Calculated properties

compound, system, method, remark, result
reaction Al(Cp)* → Al* + (Cp)* on Al/Sc-terminated Al3Sc(111), -, rev-vdW-DF2, -, Al-C distance in the transition state (breaking bond) 2.29 Å; magnitude of the transition state's imaginary frequency (rigid slab) 73 cm-1; zero-point correction to the forward barrier -0.04 eV
the reaction Al(C2H5)F* → AlF* + C2H5* on Al-terminated γ-TiAl(110), -, rev-vdW-DF2, -, Al-C distance in the transition state (breaking bond) 2.67 Å; magnitude of the transition state's imaginary frequency (rigid slab) 48 cm-1; net Bader charge on the adsorbate in the transition state -0.94 e; zero-point correction to the forward barrier -0.02 eV
reaction Al(N(CH3)2)(Cp)* → Al(N(CH3)2)* + (Cp)* on Al-terminated Al3Ta(110), -, rev-vdW-DF2, -, Al-C distance in the transition state (breaking bond) 2.92 Å; magnitude of the transition state's imaginary frequency (rigid slab) 74 cm-1; zero-point correction to the forward barrier -0.04 eV
dissociation step *Al(CH2CHCH2)Cl → *AlCl + *CH2CHCH2 on the (110) facet of RhAl terminated by both Al and Rh, -, rev-vdW-DF2, -, Al-C distance in the transition state (breaking bond) 2.85 Å; magnitude of the transition state's imaginary frequency (rigid slab) 95 cm-1; net Bader charge on the adsorbate in the transition state 0.26 e; zero-point correction to the forward barrier -0.01 eV
the reaction Al(CH3)F2* → AlF2* + CH3* on Al-terminated RuAl(100), -, rev-vdW-DF2, -, Al-C distance in the transition state (breaking bond) 3.11 Å; magnitude of the transition state's imaginary frequency (rigid slab) 82 cm-1; net Bader charge on the adsorbate in the transition state -1.54 e; zero-point correction to the forward barrier -0.02 eV
splitting of Al(CH3)3* into Al(CH3)2* and CH3* on the aluminum-terminated (001) face of theta-CuAl2 after preadsorption of 8.2 chlorine atoms per square nanometer, slab area 1.46 × 10⁻¹⁴ cm² per cell, rev-vdW-DF2, "the surface itself rearranges; the layer rearranges into a higher form than its reference, and a lower one may exist", Al-C distance in the transition state (breaking bond) 3.45 Å; magnitude of the transition state's imaginary frequency (rigid slab) 54 cm-1; net Bader charge on the adsorbate in the transition state 0.17 e; zero-point correction to the forward barrier -0.03 eV
dissociation step *Al(C2H5)3F → *Al(C2H5)2F + *C2H5 on the (110) facet of IrAl terminated by both Al and Ir, -, rev-vdW-DF2, -, Al-C distance in the transition state (breaking bond) 3.29 Å; magnitude of the transition state's imaginary frequency (rigid slab) 212 cm-1; net Bader charge on the adsorbate in the transition state -0.01 e; zero-point correction to the forward barrier -0.09 eV
reaction Al(acac)(CH3)* → Al(acac)* + CH3* on Ru(0001), acac: acetylacetonate, rev-vdW-DF2, -, Al-C distance in the transition state (breaking bond) 2.64 Å; magnitude of the transition state's imaginary frequency (rigid slab) 187 cm-1; net Bader charge on the adsorbate in the transition state 0.21 e; zero-point correction to the forward barrier -0.03 eV
decomposition of adsorbed Al(CH3CH(CH2)CH3)Cl to adsorbed AlCl and CH3CH(CH2)CH3 on the Al/Co termination of CoAl(110), -, rev-vdW-DF2, -, Al-C distance in the transition state (breaking bond) 2.43 Å; magnitude of the transition state's imaginary frequency (rigid slab) 88 cm-1; net Bader charge on the adsorbate in the transition state 0.42 e; zero-point correction to the forward barrier -0.03 eV
reaction Al(CH3)3* → Al(CH3)2* + CH3* on Al/Ni-terminated NiAl(110) precovered with 0.6 iPr-amd per nm², "1.64 nm² cell, iPr-amd: N,N'-diisopropylacetamidinate", rev-vdW-DF2, -, Al-C distance in the transition state (breaking bond) 3.01 Å; magnitude of the transition state's imaginary frequency (rigid slab) 33 cm-1; net Bader charge on the adsorbate in the transition state 0.09 e; zero-point correction to the forward barrier -0.03 eV
Al(C2H5)Br* → AlBr* + C2H5* on Al-terminated Al3Ti(110), -, rev-vdW-DF2, -, Al-C distance in the transition state (breaking bond) 2.59 Å; magnitude of the transition state's imaginary frequency (rigid slab) 64 cm-1; net Bader charge on the adsorbate in the transition state -0.87 e; zero-point correction to the forward barrier -0.02 eV
Al(CH3)* + H* → Al* + CH4* on the Mo(321) surface, -, rev-vdW-DF2, "a lower path, on which other bonds change too, may exist", Al-C distance in the transition state (breaking bond) 2.18 Å; C-H distance in the transition state (forming bond) 1.49 Å; magnitude of the transition state's imaginary frequency (rigid slab) 1386 cm-1; net Bader charge on the adsorbate in the transition state 0.42 e; zero-point correction to the forward barrier -0.04 eV
surface reaction Al(CH3)2I_ads → Al(CH3)I_ads + CH3_ads over Cu(111), -, rev-vdW-DF2, -, Al-C distance in the transition state (breaking bond) 3.03 Å; magnitude of the transition state's imaginary frequency (rigid slab) 39 cm-1; net Bader charge on the adsorbate in the transition state 0.30 e; zero-point correction to the forward barrier -0.02 eV